AgInTe2 [I-42d] was studied in HSE06, where its complexity factor of the electrons in HSE06 equals 0.9, its electron mass in HSE06, in the lightest direction equals 0.08 mₑ, its electron mass in HSE06, in the heaviest direction equals 0.09 mₑ, its least vertical distance from the electrons' band to the next, near its edge, in HSE06 equals 1.64 eV, its assured complexity factor of the electrons in HSE06 equals 0.9 and its assured density-of-states mass of the electrons in HSE06 equals 0.08 mₑ. FeSi-type osmium monosilicide was studied in HSE06, where its complexity factor of the electrons in HSE06 equals 4.1, its electron mass in HSE06, in the lightest direction equals 1.48 mₑ, its electron mass in HSE06, in the heaviest direction equals 1.48 mₑ, its least vertical distance from the electrons' band to the next, near its edge, in HSE06 equals 0.15 eV, its assured complexity factor of the electrons in HSE06 equals 4.1 and its assured density-of-states mass of the electrons in HSE06 equals 3.79 mₑ. Within HSE06, AgZn3GaS5 (silver zinc gallium sulfide) [#1] is found to have a complexity factor of the electrons in HSE06 of 1, an electron mass in HSE06, in the lightest direction of 0.19 mₑ, an electron mass in HSE06, in the heaviest direction of 0.22 mₑ, a least vertical distance from the electrons' band to the next, near its edge, in HSE06 of 0.97 eV, an assured complexity factor of the electrons in HSE06 of 1 and an assured density-of-states mass of the electrons in HSE06 of 0.21 mₑ. olivine-type Mg2S4Sn was studied in HSE06, where its complexity factor of the electrons in HSE06 equals 1.1, its electron mass in HSE06, in the lightest direction equals 0.38 mₑ, its electron mass in HSE06, in the heaviest direction equals 0.81 mₑ, its least vertical distance from the electrons' band to the next, near its edge, in HSE06 equals 0.03 eV, its assured complexity factor of the electrons in HSE06 equals 0.9 and its assured density-of-states mass of the electrons in HSE06 equals 0.34 mₑ. Within HSE06, AgFeCl5 (silver iron chloride) [#15] (remark: without spin-orbit coupling) is found to have a complexity factor of the electrons in HSE06 of 4.5, an electron mass in HSE06, in the lightest direction of 0.55 mₑ, an electron mass in HSE06, in the heaviest direction of 48.62 mₑ, a least vertical distance from the electrons' band to the next, near its edge, in HSE06 of 0.24 eV, an assured complexity factor of the electrons in HSE06 of 2.9 and an assured density-of-states mass of the electrons in HSE06 of 1.73 mₑ. Within HSE06, MgZn2Se3 (magnesium zinc selenide) [#9] is found to have a complexity factor of the electrons in HSE06 of 1, an electron mass in HSE06, in the lightest direction of 0.17 mₑ, an electron mass in HSE06, in the heaviest direction of 0.17 mₑ, a least vertical distance from the electrons' band to the next, near its edge, in HSE06 of 1.21 eV, an assured complexity factor of the electrons in HSE06 of 1 and an assured density-of-states mass of the electrons in HSE06 of 0.16 mₑ. AsIn3S3 [#8] was studied in HSE06, where its complexity factor of the electrons in HSE06 equals 1, its electron mass in HSE06, in the lightest direction equals 0.14 mₑ, its electron mass in HSE06, in the heaviest direction equals 0.22 mₑ, its least vertical distance from the electrons' band to the next, near its edge, in HSE06 equals 1.05 eV, its assured complexity factor of the electrons in HSE06 equals 1 and its assured density-of-states mass of the electrons in HSE06 equals 0.16 mₑ. FO6SbTa2 [#74] was studied in HSE06, where its complexity factor of the electrons in HSE06 equals 1, its electron mass in HSE06, in the lightest direction equals 0.47 mₑ, its electron mass in HSE06, in the heaviest direction equals 0.76 mₑ, its least vertical distance from the electrons' band to the next, near its edge, in HSE06 equals 0.73 eV, its assured complexity factor of the electrons in HSE06 equals 1 and its assured density-of-states mass of the electrons in HSE06 equals 0.61 mₑ. Within HSE06, half-Heusler TiNiSn [F-43m] is found to have a complexity factor of the electrons in HSE06 of 4.1, an electron mass in HSE06, in the lightest direction of 0.60 mₑ, an electron mass in HSE06, in the heaviest direction of 0.60 mₑ, a least vertical distance from the electrons' band to the next, near its edge, in HSE06 of 0.98 eV, an assured complexity factor of the electrons in HSE06 of 4.1 and an assured density-of-states mass of the electrons in HSE06 of 1.53 mₑ. antifluorite dimagnesium germanide [#225] was studied in HSE06, where its complexity factor of the electrons in HSE06 equals 3.2, its electron mass in HSE06, in the lightest direction equals 0.26 mₑ, its electron mass in HSE06, in the heaviest direction equals 0.26 mₑ, its least vertical distance from the electrons' band to the next, near its edge, in HSE06 equals 0.49 eV, its assured complexity factor of the electrons in HSE06 equals 3.2 and its assured density-of-states mass of the electrons in HSE06 equals 0.56 mₑ. Within HSE06, AsIn3S6 [#2] is found to have a complexity factor of the electrons in HSE06 of 1.2, an electron mass in HSE06, in the lightest direction of 0.23 mₑ, an electron mass in HSE06, in the heaviest direction of 1.08 mₑ, a least vertical distance from the electrons' band to the next, near its edge, in HSE06 of 0.68 eV, an assured complexity factor of the electrons in HSE06 of 1.2 and an assured density-of-states mass of the electrons in HSE06 of 0.44 mₑ. MgIn2SnAs4 (magnesium indium tin arsenide) [#121] was studied in HSE06, where its complexity factor of the electrons in HSE06 equals 0.9, its electron mass in HSE06, in the lightest direction equals 0.07 mₑ, its electron mass in HSE06, in the heaviest direction equals 0.07 mₑ, its least vertical distance from the electrons' band to the next, near its edge, in HSE06 equals 1.15 eV, its assured complexity factor of the electrons in HSE06 equals 0.9 and its assured density-of-states mass of the electrons in HSE06 equals 0.06 mₑ. wolframite-type manganese(II) molybdate was studied in HSE06 (remark: without spin-orbit coupling), where its complexity factor of the electrons in HSE06 equals 1.3, its electron mass in HSE06, in the lightest direction equals 1.41 mₑ, its electron mass in HSE06, in the heaviest direction equals 6.16 mₑ, its least vertical distance from the electrons' band to the next, near its edge, in HSE06 equals 0.06 eV, its assured complexity factor of the electrons in HSE06 equals 1.3 and its assured density-of-states mass of the electrons in HSE06 equals 3.00 mₑ. AgCuGeTe4Zn [#82] was studied in HSE06, where its complexity factor of the electrons in HSE06 equals 1, its electron mass in HSE06, in the lightest direction equals 0.17 mₑ, its electron mass in HSE06, in the heaviest direction equals 0.19 mₑ, its least vertical distance from the electrons' band to the next, near its edge, in HSE06 equals 1.54 eV, its assured complexity factor of the electrons in HSE06 equals 0.7 and its assured density-of-states mass of the electrons in HSE06 equals 0.05 mₑ. Within HSE06, La3AgGeS7 [P63] is found to have a complexity factor of the electrons in HSE06 of 2, an electron mass in HSE06, in the lightest direction of 0.60 mₑ, an electron mass in HSE06, in the heaviest direction of 1.43 mₑ, a least vertical distance from the electrons' band to the next, near its edge, in HSE06 of 0.37 eV, an assured complexity factor of the electrons in HSE06 of 2 and an assured density-of-states mass of the electrons in HSE06 of 1.57 mₑ. stannite CdCu2SiTe4 was studied in HSE06, where its complexity factor of the electrons in HSE06 equals 2.2, its electron mass in HSE06, in the lightest direction equals 0.23 mₑ, its electron mass in HSE06, in the heaviest direction equals 0.28 mₑ, its least vertical distance from the electrons' band to the next, near its edge, in HSE06 equals 0.77 eV, its assured complexity factor of the electrons in HSE06 equals 1 and its assured density-of-states mass of the electrons in HSE06 equals 0.15 mₑ. As4Ba3Ge2 [#14] was studied in HSE06, where its complexity factor of the electrons in HSE06 equals 2.8, its electron mass in HSE06, in the lightest direction equals 0.51 mₑ, its electron mass in HSE06, in the heaviest direction equals 1.58 mₑ, its least vertical distance from the electrons' band to the next, near its edge, in HSE06 equals 0.00 eV, its assured complexity factor of the electrons in HSE06 equals 2.6 and its assured density-of-states mass of the electrons in HSE06 equals 1.37 mₑ. Within HSE06, rock-salt strontium monotelluride is found to have a complexity factor of the electrons in HSE06 of 4, an electron mass in HSE06, in the lightest direction of 0.35 mₑ, an electron mass in HSE06, in the heaviest direction of 0.35 mₑ, a least vertical distance from the electrons' band to the next, near its edge, in HSE06 of 2.27 eV, an assured complexity factor of the electrons in HSE06 of 4 and an assured density-of-states mass of the electrons in HSE06 of 0.88 mₑ. CaO6SiTe [#149] was studied in HSE06, where its complexity factor of the electrons in HSE06 equals 1, its electron mass in HSE06, in the lightest direction equals 0.48 mₑ, its electron mass in HSE06, in the heaviest direction equals 0.82 mₑ, its assured complexity factor of the electrons in HSE06 equals 1, its assured density-of-states mass of the electrons in HSE06 equals 0.56 mₑ and its least vertical distance from the electrons' band to the next, near its edge, in HSE06, up to 5 eV equals 3.76 eV. defect chalcopyrite zinc indium telluride was studied in HSE06, where its complexity factor of the electrons in HSE06 equals 0.9, its electron mass in HSE06, in the lightest direction equals 0.14 mₑ, its electron mass in HSE06, in the heaviest direction equals 0.19 mₑ, its least vertical distance from the electrons' band to the next, near its edge, in HSE06 equals 0.23 eV, its assured complexity factor of the electrons in HSE06 equals 0.9 and its assured density-of-states mass of the electrons in HSE06 equals 0.14 mₑ. defect chalcopyrite HgIn2Te4 [I-4] was studied in HSE06, where its complexity factor of the electrons in HSE06 equals 0.9, its electron mass in HSE06, in the lightest direction equals 0.10 mₑ, its electron mass in HSE06, in the heaviest direction equals 0.14 mₑ, its least vertical distance from the electrons' band to the next, near its edge, in HSE06 equals 0.94 eV, its assured complexity factor of the electrons in HSE06 equals 0.9 and its assured density-of-states mass of the electrons in HSE06 equals 0.11 mₑ. Within HSE06, BPSi2 [#122] is found to have a complexity factor of the electrons in HSE06 of 2.5, an electron mass in HSE06, in the lightest direction of 0.22 mₑ, an electron mass in HSE06, in the heaviest direction of 1.84 mₑ, a least vertical distance from the electrons' band to the next, near its edge, in HSE06 of 0.00 eV, an assured complexity factor of the electrons in HSE06 of 1.8 and an assured density-of-states mass of the electrons in HSE06 of 0.54 mₑ. thallous chloroplatinate [#225] was studied in HSE06, where its complexity factor of the electrons in HSE06 equals 2.8, its electron mass in HSE06, in the lightest direction equals 0.634 mₑ, its electron mass in HSE06, in the heaviest direction equals 0.63 mₑ, its least vertical distance from the electrons' band to the next, near its edge, in HSE06 equals 1 eV, its assured complexity factor of the electrons in HSE06 equals 2.8 and its assured density-of-states mass of the electrons in HSE06 equals 1.27 mₑ. Within HSE06, BeCu2SiTe4 [#121] is found to have a complexity factor of the electrons in HSE06 of 1.9, an electron mass in HSE06, in the lightest direction of 0.24 mₑ, an electron mass in HSE06, in the heaviest direction of 0.43 mₑ, a least vertical distance from the electrons' band to the next, near its edge, in HSE06 of 1.44 eV, an assured complexity factor of the electrons in HSE06 of 1.9 and an assured density-of-states mass of the electrons in HSE06 of 0.44 mₑ. Ba2GeAs2 [P21/c] was studied in HSE06, where its complexity factor of the electrons in HSE06 equals 4.7, its electron mass in HSE06, in the lightest direction equals 0.28 mₑ, its electron mass in HSE06, in the heaviest direction equals 3.31 mₑ, its least vertical distance from the electrons' band to the next, near its edge, in HSE06 equals 0.16 eV, its assured complexity factor of the electrons in HSE06 equals 4.7 and its assured density-of-states mass of the electrons in HSE06 equals 1.60 mₑ. KLiZn3O4 (potassium lithium zinc oxide) [#8] was studied in HSE06, where its complexity factor of the electrons in HSE06 equals 1, its electron mass in HSE06, in the lightest direction equals 0.33 mₑ, its electron mass in HSE06, in the heaviest direction equals 0.40 mₑ, its assured complexity factor of the electrons in HSE06 equals 0.98, its assured density-of-states mass of the electrons in HSE06 equals 0.35 mₑ and its least vertical distance from the electrons' band to the next, near its edge, in HSE06, up to 5 eV equals 4.22 eV. K2Zn2O3 (potassium zinc oxide) [#14] was studied in HSE06, where its complexity factor of the electrons in HSE06 equals 1, its electron mass in HSE06, in the lightest direction equals 0.31 mₑ, its electron mass in HSE06, in the heaviest direction equals 0.35 mₑ, its assured complexity factor of the electrons in HSE06 equals 0.97, its assured density-of-states mass of the electrons in HSE06 equals 0.31 mₑ and its least vertical distance from the electrons' band to the next, near its edge, in HSE06, up to 5 eV equals 3.86 eV. CdIn4P4S [R3m] was studied in HSE06, where its complexity factor of the electrons in HSE06 equals 0.9, its electron mass in HSE06, in the lightest direction equals 0.11 mₑ, its electron mass in HSE06, in the heaviest direction equals 0.11 mₑ, its least vertical distance from the electrons' band to the next, near its edge, in HSE06 equals 0.66 eV, its assured complexity factor of the electrons in HSE06 equals 0.9 and its assured density-of-states mass of the electrons in HSE06 equals 0.10 mₑ. Within HSE06, Ba2VN3 (barium vanadium nitride) [#64] is found to have a complexity factor of the electrons in HSE06 of 1.6, an electron mass in HSE06, in the lightest direction of 0.32 mₑ, an electron mass in HSE06, in the heaviest direction of 2.64 mₑ, a least vertical distance from the electrons' band to the next, near its edge, in HSE06 of 0.10 eV, an assured complexity factor of the electrons in HSE06 of 1.6 and an assured density-of-states mass of the electrons in HSE06 of 0.95 mₑ. HgIn2Te2 (mercury indium telluride) [#166] was studied in HSE06, where its complexity factor of the electrons in HSE06 equals 5, its electron mass in HSE06, in the lightest direction equals 0.46 mₑ, its electron mass in HSE06, in the heaviest direction equals 0.55 mₑ, its least vertical distance from the electrons' band to the next, near its edge, in HSE06 equals 0.67 eV and its assured complexity factor of the electrons in HSE06 equals 5. Ag2S4SiZn [#7] was studied in HSE06, where its complexity factor of the electrons in HSE06 equals 1, its electron mass in HSE06, in the lightest direction equals 0.22 mₑ, its electron mass in HSE06, in the heaviest direction equals 0.26 mₑ, its least vertical distance from the electrons' band to the next, near its edge, in HSE06 equals 1.07 eV, its assured complexity factor of the electrons in HSE06 equals 1 and its assured density-of-states mass of the electrons in HSE06 equals 0.23 mₑ. Within HSE06, SrGa4Se7 (strontium gallium selenide) [#31] is found to have a complexity factor of the electrons in HSE06 of 0.9, an electron mass in HSE06, in the lightest direction of 0.19 mₑ, an electron mass in HSE06, in the heaviest direction of 0.38 mₑ, a least vertical distance from the electrons' band to the next, near its edge, in HSE06 of 0.03 eV, an assured complexity factor of the electrons in HSE06 of 0.9 and an assured density-of-states mass of the electrons in HSE06 of 0.25 mₑ.